Calculated properties

r²SCAN+rVV10 and r²SCAN run on ordered Mg₀.₂₅Hg₀.₇₅S (P4̄3m) (remark: signs depend on the cell's orientation) finished: piezoelectric stress coefficient (e14) = 0.68 C/m²
r²SCAN run on Ba2MgTeO6 (Fm-3m) finished: electron Frohlich coupling = 1.85, electron polaron binding = 114 meV, electron polaron mass = 0.53 m_e, hole Frohlich coupling = 4.24, hole polaron binding = 271 meV, hole polaron mass = 6.1 m_e
r²SCAN+rVV10 run on CsAs₄O₆I (P6/mmm) finished: rms displacement along one axis at 0 K (Cs) = 0.046 Å, rms displacement along one axis at 0 K (As) = 0.041 Å, rms displacement along one axis at 0 K (O) = 0.061 Å, rms displacement along one axis at 0 K (I) = 0.047 Å
r²SCAN run on TiRuRhAl (F-43m) finished: rms displacement along one axis at 0 K (Ti) = 0.038 Å, rms displacement along one axis at 0 K (Ru) = 0.030 Å, rms displacement along one axis at 0 K (Rh) = 0.031 Å, rms displacement along one axis at 0 K (Al) = 0.046 Å
HSE06 with spin–orbit coupling run on Mg₄B₆O₁₃ (I4̄3m), electrons finished: Seebeck coefficient at 300 K (doping 1e+18 per cm³) = -431 μV/K, Seebeck coefficient at 300 K (doping 1e+19 per cm³) = -238 μV/K, Seebeck coefficient at 300 K (doping 1e+20 per cm³) = -83 μV/K, Seebeck coefficient at 300 K (doping 1e+21 per cm³) = -20 μV/K
r²SCAN run on BaGa₂As₂O₇ (R32) (remark: signs depend on the cell's orientation) finished: ions' part of the Pockels coefficient (r11) = 1.32 pm/V, ions' part of the Pockels coefficient (r41) = -0.28 pm/V
r²SCAN run on PdCrSnO₆ (P4₂nm) finished: vibrational free energy (50 K) = 75 meV/atom, vibrational free energy (100 K) = 74 meV/atom, vibrational free energy (200 K) = 67 meV/atom, vibrational free energy (298 K) = 54 meV/atom, vibrational free energy (600 K) = -21 meV/atom, vibrational free energy (1000 K) = -175 meV/atom
r²SCAN+rVV10 run on FeTa₂S₆ (Cm), at a temperature of 300 K finished: median speed (heat carriers along the best direction) = 2.7 km/s, median lifetime (heat carriers along the best direction) = 45 ps